Calculated properties

As₇Ga₂In₅ (I4̄m2) by PBEsol → bulk elastic modulus 59 GPa
Mg2Zn2SeTe3 (Cm) by PBEsol → bulk elastic modulus 45 GPa
AlNaP₂Se₆ (C2) by vdW-DF2 → bulk elastic modulus 22 GPa
Ba₂CdGe₄Mg₃ (C222) by PET-OMat-S (machine-learned potential) → bulk elastic modulus 41 GPa
vacancy-ordered double perovskite cesium hexabromozirconate by rVV10 → bulk elastic modulus 17 GPa
Mg₆S₅Se (P3̄m1) by MACE-MPA-0 (machine-learned potential) → bulk elastic modulus 72 GPa
AlCaSiZn₂ (Imm2) by HSEsol → bulk elastic modulus 74 GPa
Li12BiSb3 (Pm-3m) by PBEsol → bulk elastic modulus 33 GPa
CY₃Zn (Pm3̄m) by MACE-MPA-0 (machine-learned potential) → bulk elastic modulus 68 GPa
LiYNiSi (F-43m) by MACE-MPA-0 (machine-learned potential) → bulk elastic modulus 103 GPa
Mg2SiGeSb4 (I-4) by AM05 → bulk elastic modulus 44 GPa
SnPt2S2Se4 (C2/m) by HSE06+D3(BJ) → bulk elastic modulus 54 GPa
Zr2VWCo2Si4 (C222) by SevenNet-0 (machine-learned potential) → bulk elastic modulus 180 GPa
Ti2RhC (P63/mmc) by MACE-MPA-0 (machine-learned potential) → bulk elastic modulus 180 GPa
KLaSe₂ (P6₃/mmc) by LDA → bulk elastic modulus 38 GPa
Al₈As₅PSb₂ (R3m) by PBEsol → bulk elastic modulus 67 GPa
HfNSTi (R3m) by MACE-MPA-0 (machine-learned potential) → bulk elastic modulus 168 GPa
CGeSi4 (P3m1) by PBEsol → bulk elastic modulus 98 GPa
Ni₄PtZr (F4̄3m) by HSE06 → bulk elastic modulus 216 GPa
LiPdSnY (F4̄3m) by BEEF-vdW → bulk elastic modulus 78 GPa
AlGaNa₂S₄ (I4̄2m) by PBEsol → bulk elastic modulus 37 GPa
LaNbO₆SrZn (P1) by HSE06 (remark: doubtful) → bulk elastic modulus 151 GPa
Hg3GeSe4 (C2) by HSE06+D3(BJ) → bulk elastic modulus 21 GPa
HfSe₃SnTe (P3m1) by rVV10 → bulk elastic modulus 33 GPa
OsV₂ (P3̄m1) by PET-OMat-S (machine-learned potential) → bulk elastic modulus 255 GPa
RbSbSn (R3m) by PET-OMat-S+D3(BJ) (machine-learned potential) → bulk elastic modulus 23 GPa
Al₃As₂In₄P₅ (R3m) by PBEsol → bulk elastic modulus 71 GPa
F₆PdRb₂ (P3̄m1) by PBEsol → bulk elastic modulus 23 GPa
Ga₂GdIr₂ (I4/mmm) by r2SCAN → bulk elastic modulus 145 GPa
Hf₄Se₃Te (C2) by PET-OMat-S (machine-learned potential) → bulk elastic modulus 125 GPa
alpha-cristobalite-like carbon dioxide (P4₁2₁2) by PBEsol → bulk elastic modulus 132 GPa; vs measured: CO2 (I, Pa-3): bulk modulus = 6 GPa (high-pressure phase, zero-pressure value)
Ba2SrCa (P4mm) by PET-MAD-S 1.6 (machine-learned potential) → bulk elastic modulus 11 GPa